DFT results

crystal & symmetry & case & method & remark & result \\
\hline
CuGa3As2Te2 & P-4m2 & As vacancy, in the growth that favours it most & r2SCAN+rVV10 with HSE06 band edges & - & defect formation energy at mid-gap 2.64 eV \\
Y2O3 (yttrium oxide) & Ia-3 & migration of the N_O–V_O pair, bixbyite, charge state -1 & HSE & At the highest saddle the closed shell isn't the lowest electronic state & 3D migration energy barrier E_m 2.64 eV; maximum E_saddle among steps that move the dopant 2.64 eV \\